DFT-PBEsol predicts that the (100) tetragonal Na<sub>2</sub>HgSnSe<sub>4</sub> surface (No. 82) (film thickness 10.1 Å) has a γ<sub>surf</sub> of 0.21 J/m^2.
rigid-ion Morse (force field) gives the (010) orthorhombic Mg<sub>2</sub>ZnO<sub>3</sub> surface (No. 40) (film thickness 4.0 Å) a γ<sub>surf</sub> of 0.91 J/m^2.
DFT-PBEsol gives the (010) orthorhombic CaSn<sub>2</sub>Te<sub>3</sub> surface (No. 71) (film thickness 9.4 Å) a γ<sub>surf</sub> of 0.32 J/m^2.
TM predicts that the (001) monoclinic VNiGe surface (No. 11) (film thickness 13.4 Å) (remark: doubtful: it includes the strain energy of another functional's geometry) has a γ<sub>surf</sub> of 2.98 J/m^2.
hybrid DFT (HSE06) predicts that the (001) surface of BeTlBr3 (C2/m) (21.7 Å film) has a γ<sub>surf</sub> of 0.02 J/m^2.
DFT-PBEsol gives the (100) tetragonal AuAgIn surface (No. 129) (film thickness 8.9 Å) a γ<sub>surf</sub> of 0.92 J/m^2.
PET-MAD-S 1.6 (machine-learned potential) predicts that the (110) tetragonal RuIr surface (No. 141) (film thickness 6.7 Å) has a γ<sub>surf</sub> of 3.09 J/m^2.
DFT-PBEsol gives the (001) orthorhombic BaZnSe<sub>2</sub> surface (No. 62) (film thickness 22.8 Å) a γ<sub>surf</sub> of 0.53 J/m^2.